| Compound | Symmetry | System | Theory | Remark | Quadrupole coupling eQVzz/h of ⁶⁷Zn [MHz] |
|---|---|---|---|---|---|
| wurtzite ZnO | P63mc | S on O's site next to a vacancy of Zn, charge +1, spin 1/2, about C1 symmetry, nucleus: Zn with 4 O at 1.94 to 1.98 Å, 3.57 Å from the atom with the most spin | DD-PBE0 on HSE06 geometries | the sign means little, as η is near 1 | -4.40 |